ordered UAs0.5P0.5 [#15] was studied in r²SCAN, where its crystallographic density D_x equals 9.88 g/cm^3, its formation energy ΔE_cp relative to the most competing phases equals 13 meV/atom, its E_coh equals 5.56 eV per atom and its D(E_F) equals 0.64 per eV per atom.
Within r²SCAN, WCrSi4N8 [#6] is found to have a crystallographic density D_x of 5.29 g/cm^3, a formation energy ΔE_cp relative to the most competing phases of 66 meV/atom and an E_coh of 5.93 eV per atom.